PET-MAD-S 1.6 (machine-learned potential) predicts that Hg3SSe2 (space group P-3m1) has a lowest optical phonon at the zone centre (negative if imaginary) of -106.4 cm⁻¹.

GGA-PBEsol predicts that wurtzite GaN (space group P63mc) ([1-100], [0001] shear strain component = +3%) has a lowest optical phonon at the zone centre (negative if imaginary) of 137.7 cm⁻¹.

LDA predicts that ε-FeSi (under an applied pressure of 2 GPa) has a lowest optical phonon at the zone centre (negative if imaginary) of 216.6 cm⁻¹.

GGA-PBE predicts that ordered Nb0.5Ta0.5 (space group P4/mmm) (same cell size and shape as HfTa) has a lowest optical phonon at the zone centre (negative if imaginary) of 97.68 cm⁻¹.

PET-OMAD-S (machine-learned potential) predicts that cubic LaAlO3 (ε = +3% along [111], all other strain components zero) has a lowest optical phonon at the zone centre (negative if imaginary) of -45.34 cm⁻¹.

GGA-PBEsol gives NbWC (space group P3m1) a lowest optical phonon at the zone centre (negative if imaginary) of 167.8 cm⁻¹.

LDA predicts that hexagonal close-packed Ru ((0001) biaxial strain, ε = -1%) has a lowest optical phonon at the zone centre (negative if imaginary) of 209.3 cm⁻¹.

MACE-MPA-0+D3(BJ) (machine-learned potential) predicts that cubic Ag2O ((001) biaxial strain, ε = +0.8%) has a lowest optical phonon at the zone centre (negative if imaginary) of 24.75 cm⁻¹.